At the DFT (PBE) level, Ni₃ZnPt₂ (C2/m) (remark: doubtful: the cell and its end members may not have kept one structure) shows an energy relative to the composition-weighted average of NiZn and NiPt in their P4/mmm forms of -30.25 meV per atom.